Computed values

PtSe2 (platinum selenide), 2D form, +0.75% biaxial strain in its plane by PET-OMat-S (machine-learned potential) (remark: without LO-TO splitting) → highest-frequency Γ mode without LO–TO splitting 221 cm^-1
IrPt7 intermetallic (space group Cmmm, No. 65), -1% biaxial strain in the (001) plane by r2SCAN → electronic density of states near the Fermi level (within about 0.2 eV) 1.542 states/eV per atom
NaMnO2 (sodium manganese oxide) (space group P-1, No. 2) by LDA → net magnetic moment μ 0.00 μB/atom
B1 CdTe by PBEsol → mass density 7.441 g/cc, average nearest-neighbor distance 2.992 Å, lattice parameter along the a axis 5.984 Å, mean distance d_avg of the 6 nearest atoms from the Cd site 2.992 Å [expt.: CdTe (sphalerite, F-43m): density = 5.8569 g/cm³ (298 K, X-ray density)]
LaAlO3 (lanthanum aluminum oxide) (space group Imma, No. 74), +3.6% biaxial strain in the (001) plane, other dimensions held by HSE06@PBE → theoretical electronic band gap 5.52 eV [expt.: unstrained LaAlO3 (perovskite): band gap = 5.6 eV (d-state bandgap)]
Cd4ZnTe5 (cadmium zinc telluride) (space group R3m, No. 160) by PBEsol → cell volume per atom 32.9 Å^3/atom
HfZr2Se6 (hafnium zirconium selenide), 2D form by HSE06 → electron affinity (EA) 4.88 eV
HfNbTi2O8 (hafnium niobium titanium oxide) (space group Pmmm, No. 47), -2.4% biaxial strain in the (001) plane by MACE-MPA-0 (machine-learned potential) → cell volume per atom 11.3 Å^3/atom
CuSnO2 (space group P4mm) by PBE+D3(BJ) → lattice parameter along the a axis 3.830 Å, mass density 5.718 g/cc, average nearest-neighbor distance 2.025 Å, minimum distance from O to its nearest neighbors 1.947 Å, largest O–ligand distance in the first coordination shell 1.947 Å
Sn5S3Se7 (space group Cm, No. 8) by r²SCAN+rVV10 → average electron effective mass 0.30 m0
TaNbAsP (space group Imm2, No. 44), +0.5% biaxial strain in the (100) plane by PBE → largest Ta–ligand distance in the first coordination shell 2.637 Å, strain along the (100) plane normal -0.417 %
Zn2SmNd (space group Fm-3m) by r2SCAN → cell volume per atom 25.4 Å^3/atom